ZrHfGe$_{2}$O$_{8}$ (space group I-4), -1.5% biaxial strain in the (001) plane; DFT (PBEsol); lattice constant a 4.787 Å; lattice constant c 10.64 Å; density 7.396 g/cm³; mean distance to the nearest neighbour 1.825 Å; shortest distance from Hf to its first shell of neighbours 2.100 Å; longest distance from Hf to its first shell of neighbours 2.253 Å
B1 niobium monocarbide; DFT-LDA; density of states within about 0.2 eV of the Fermi level 0.362 states/eV per atom; mean Fermi velocity 8.167 10⁵ m/s
SiO2 (space group Pna21), +3% uniaxial strain along [001], other dimensions held; MACE-MPA-0 (machine-learned potential); energy relative to the unstrained cell 2.946 meV/atom; uniaxial stress, positive in tension 2.001 GPa
Na$_{6}$SbBi (space group P-6m2), +1% uniaxial strain along [0001]; DFT (PBEsol); volume 29.9 Å³/atom
InScAlN$_{3}$ (space group C2/m), C2 order with 57% unlike pairs; vdW-DF-C09 (remark: doubtful: it includes the strain energy of another functional's geometry); energy of formation -1.26 eV/atom
cesium manganese iodide (space group P6$_{3}$/mmc), +3% biaxial strain in the (0001) plane; HSE06 hybrid DFT; net moment 0.00 μB/atom
Al$_{9}$Fe$_{8}$V$_{13}$ (space group R3m); DFT (PBE); largest spin moment on one atom 0.480 μB
MoReTe4 (space group P-6m2), at 4.5 GPa; PBE+D3(BJ); change in volume -8.655 %